Simulation summary

* F adatom on Ru(0001), 3 F* per cell, areal density 5.2 nm⁻², weakest-binding F at its minimum-energy site, other F* staying adsorbed: rev-vdW-DF2 max. host atom displacement (combined effect of all F in the cell) 0.02 angstrom, E_strain of the host lattice (whole cell, due to all F atoms) 0.04 eV
* atomic N on the stepped Ir(211) surface, the most weakly bound atom of an adsorbed layer of 5.5 N atoms/nm² (4 per cell), with the others left on the surface, most stable site: rev-vdW-DF2 (remark: metastable, as a structure with two adatoms bonded lies lower) max. host atom displacement (combined effect of all N in the cell) 0.26 angstrom, E_strain of the host lattice (whole cell, due to all N atoms) 1.54 eV